First-principles data

Si<sub>4</sub>SeS<sub>5</sub>O<sub>2</sub> (#1) by r2SCAN+D3(BJ) → one-third of the trace of the high-frequency dielectric tensor 4.213, n<sub>∞</sub> (orientational average) 2.053
Sb<sub>3</sub>GaS<sub>3</sub>Se<sub>3</sub> (#146) by PBEsol (remark: doubtful) → one-third of the trace of the high-frequency dielectric tensor 17.34, n<sub>∞</sub> (orientational average) 4.164
tetragonal Cu2ZnTiS4 (I-42m) by PBEsol (remark: doubtful) → one-third of the trace of the high-frequency dielectric tensor 11.43, n<sub>∞</sub> (orientational average) 3.381
LuSbO<sub>3</sub> (#160) by r2SCAN → one-third of the trace of the high-frequency dielectric tensor 3.837, n<sub>∞</sub> (orientational average) 1.959, Δn (n<sub>e</sub> − n<sub>o</sub>) -0.067
BaGa<sub>2</sub>H<sub>6</sub> (#160) by GAM → one-third of the trace of the high-frequency dielectric tensor 3.965, n<sub>∞</sub> (orientational average) 1.991, Δn (n<sub>e</sub> − n<sub>o</sub>) -0.101
rock-salt zinc(II) oxide (#225) by r2SCAN → one-third of the trace of the high-frequency dielectric tensor 4.766, n<sub>∞</sub> (orientational average) 2.183, Δn (n<sub>e</sub> − n<sub>o</sub>) 0.000 [measured: ZnO (wurtzite, P63mc): electronic permittivity = 3.75; ZnO (zincite, P63mc): refractive index = 2.013 (at 589 nm), size of the birefringence = 0.016 (at 589 nm, uniaxial positive)]
InAl2GaP4 (Pmm2) by PBEsol → one-third of the trace of the high-frequency dielectric tensor 9.530, n<sub>∞</sub> (orientational average) 3.087
Cu2Al2SeSTe2 (#5), -1.5% uniaxial strain along [010] by PBEsol (remark: doubtful) → one-third of the trace of the high-frequency dielectric tensor 9.194, n<sub>∞</sub> (orientational average) 3.032